DFT results

A (11$\bar{2}$0) slab of Al$_4$PAs$_3$ in P3m1, no. 156 (film thickness 4.0 Å) was studied in HISS, where its ionization energy equals 6.53 eV.
Within HSE12, a (010) slab of Pb$_2$CaTe$_3$ in Immm, no. 71 (film thickness 12.8 Å) is found to have an ionization energy of 4.92 eV.
A (001) slab of thallium(I) astatide in Fm$\bar{3}$m, no. 225 (film thickness 7.0 Å) was studied in HLE17 (remark: doubtful: the k-points may have missed a band edge, or a crossing of bands), where its ionization energy equals 6.34 eV.
The (110) surface of Rb4KI5 in I4/mmm (14.5 Å film) was studied in HSEsol, where its ionization energy equals 6.30 eV.
The (110) surface of CdF2 in P42/mnm (14.5 Å film) was studied in BEEF-vdW, where its ionization energy equals 8.43 eV. When CdF2 (Fm-3m) is measured, the ionisation energy is 11.7 eV (photoemission threshold, Ar-sputtered and annealed surface, UPS).
A (11$\bar{2}$0) slab of TlO$_3$Cl in R3m, no. 160 (film thickness 6.0 Å) was studied in PBEsol, where its ionization energy equals 6.73 eV.
The (11-20) surface of PdNiF6 in R-3 (7.4 Å film) was studied in r2SCAN+rVV10, where its ionization energy equals 8.67 eV.
Within PBEsol, a (100) slab of In$_5$As$_2$Sb$_3$ in Imm2, no. 44 (film thickness 9.0 Å) is found to have an ionization energy of 4.71 eV.
Within vdW-DF3-opt1, a (100) slab of Cu$_2$SiSe$_3$ in Imm2, no. 44 (film thickness 11.7 Å) is found to have an ionization energy of 5.21 eV.
Within HSE06, a Ge$_\text{As}$ center in a sheet of AsP (Ge doping level: 6.25%) is found to have an ionization energy of 5.88 eV.
Within r2SCAN+D3(BJ)-ATM, a 2D sheet of germanium diarsenide is found to have an ionization energy of 5.45 eV.
Within HISS, a V$_\text{S}^{0}$ center (next to 1 Bi and 2 Sb) in a sheet of Bi$_2$Sb$_2$S$_3$Te$_3$ (calculated in a cell of 20 atoms) is found to have an ionization energy of 5.08 eV.
A 2D sheet of CrSeI in Pmmn, no. 59 (number of layers: 2) was studied in HSE06, where its ionization energy equals 6.04 eV.
Within r2SCAN+D4, the (001) surface of Sr2NF in Fd-3m (5.3 Å film) is found to have an ionization energy of 2.31 eV.
The (100) surface of H2MnOCl2 in Pnma (8.9 Å film) was studied in PBEsol+U, where its ionization energy equals 6.20 eV.
Within LDA, a (101) slab of Ag$_2$BeI$_4$ in I$\bar{4}$2m, no. 121 (film thickness 16.7 Å) is found to have an ionization energy of 6.26 eV.
A (010) slab of RuCs$_4$O$_4$ in C2/m, no. 12 (film thickness 9.9 Å) was studied in HISS, where its ionization energy equals 4.37 eV.
The (001) surface of K2HgSnSe4 in I-42m (10.4 Å film) was studied in r²SCAN, where its ionization energy equals 5.65 eV.
Within r2SCAN+D3(BJ)-ATM, a (100) slab of indium(III) phosphide in P4$_2$/mnm, no. 136 (film thickness 17.9 Å) is found to have an ionization energy of 5.51 eV. In experiments on InP (F-43m), the ionisation energy is 5.65 eV ((100) face, cleaned and annealed surface, UV photoemission).
A (110) slab of Sn$_4$SeTe$_3$ in P2/c, no. 13 (film thickness 11.1 Å) was studied in optB88-vdW, where its ionization energy equals 4.20 eV.
The (010) surface of Cd4S3Te in Cm (6.4 Å film) was studied in BLYP, where its ionization energy equals 5.51 eV.
Within HSE06, a sheet of In2Ga4Te3S3 (remark: doubtful) is found to have an ionization energy of 6.05 eV.
The (110) surface of NaAlF4 in Cmcm (10.6 Å film) was studied in PBEsol, where its ionization energy equals 8.05 eV.
Within PBEsol, the (010) surface of MgHgS2 in Pna21 (8.1 Å film) is found to have an ionization energy of 6.20 eV.